crystal	method	equilibrium interface separation d_eq [Å]
Pt(111) on YAlO3(100) (orthorhombic perovskite structure)	r2SCAN+rVV10	2.04